| Formula | Space group | Theory | D(E) averaged from about 0.4 eV below to about 0.4 eV above EF [states/eV per atom] |
|---|---|---|---|
| B2 AlPd | Pm3̄m | HISS | 0.244 |